First-principles data

An In atom (bonded to 4 O; to 5 O without the defect; 2.80 Å from the defect) at an O vacancy (charge +2; the missing O was bonded to 3 In and 1 Zn; nearest metals In at 2.2 Å, In at 2.4 Å, In at 2.8 Å, In at 3.3 Å and Zn at 3.5 Å) in low-density amorphous structure of InGaZnO4 at 5.53 grams per cubic centimetre was studied in r2SCAN (remark: not checked against measurements; a learned potential made the glass; includes a lasting rearrangement of the glass; without the cell's charged background, about 0.2 eV higher per unit of positive charge; with the core hole its sign may differ), where its In 1s BE shift (initial state only) vs. mean In BE of the defect-free film equals 0.04 eV and its In 1s binding energy shift without final-state effects, relative to the same atom in the absence of the defect equals -0.04 eV.